Computed values

C2H6Mg (space group P21/c) | rVV10 | density: 1.174 g/cm³ | mean distance to the nearest neighbour: 1.223 Å | lattice constant a: 6.821 Å | lattice constant b: 7.542 Å | lattice constant c: 6.575 Å | β of the conventional cell: 114.6 °
PdCu2In2 (space group R-3m) | DFT (LDA) | density of states within about 0.2 eV of the Fermi level: 0.253 states/eV per atom